Computed values

Calculations on a Zn atom (neighbours O at 1.88, 1.89, 2.03 and 2.04 Å; nearest metal In at 2.79 Å; 4.38 Å from the defect) at an O vacancy (charge +1; the missing O was bonded to 1 In, 2 Ga and 1 Zn; nearest metals Ga at 1.8 Å, Ga at 1.9 Å, In at 2.7 Å, Zn at 2.9 Å and Zn at 3.7 Å) in amorphous InGaZnO4 of low density (5.24 g/cm³) with LAK on r2SCAN geometries (remark: not checked against measurements; a learned potential made the glass; the isotropic part lacks core polarization; this form is never the stable one in HSE06) yield an isotropic ⁶⁷Zn hyperfine coupling constant of 10.3 MHz, a principal ⁶⁷Zn hyperfine coupling constant of smallest magnitude of 9.7 MHz, a principal ⁶⁷Zn HFCC (middle in magnitude) of 9.9 MHz and a ⁶⁷Zn hyperfine principal value (largest in magnitude) of 11.3 MHz.